| Formula | Space group | System | Functional | Remark | Result |
|---|---|---|---|---|---|
| Y3Ag3Ga8 | Immm | (100) surface, ending in Y3Ag3Ga8 over Y3Ag3Ga8 | r2SCAN | - | surface formation energy 1.12 J/m2 |
| magnesium germanium nitride (MgGeN2) | I-42d | Al on the Mg site | r²SCAN with HSE06 band edges | - | charge-state transition level (0/+) referenced to the VBM 3.91 eV; charge-state transition level (0/+) under the CBM 0.05 eV |
| zircon-type yttrium chromate(V) | - | (1 0 1) slab, Y termination above 2 O | r2SCAN | - | site-projected magnetic moment of the outermost Cr atoms 0.83 μB |
| Ge0.938Pb0.062Se | Pnma | random alloy | HSE06 | - | theoretical band gap Eg 1.40 eV |
| B5Y2 | P2_1/c | neutral B monovacancy, in the boron-rich limit, 4e position at fractional coordinates 0.31, 0.5, 0.96 | r2SCAN | - | E_form 2.76 eV |
| CaReO4Cl·2H2O | Cmcm | (1 3 0) slab, O (out of ReO4) termination above ClH2, ReO3 (out of ReO4) and Ca | r2SCAN | - | theoretical energy gap at the surface 3.11 eV |
| Y4GeTe4 | C2/m | Te on Ge's site, in the growth that favours it most | r²SCAN+rVV10 with HSE06 band edges | further charges may be stable; Its formation energy is below zero at every Fermi level, so either the crystal takes up this defect in bulk, or a competing phase that would limit it isn't listed | defect formation energy of the +2 charge state for EF at the valence band edge -0.71 eV; defect formation energy of the +1 charge state for EF at the valence band edge -0.56 eV; defect formation energy of the 0 charge state for EF at the valence band edge -0.40 eV |
| SrAl2O4 | P63 | interstitial H | HSE06 | - | charge-state transition level (-/+) referenced to the VBM 4.02 eV; charge-state transition level (-/+) under the CBM 1.81 eV |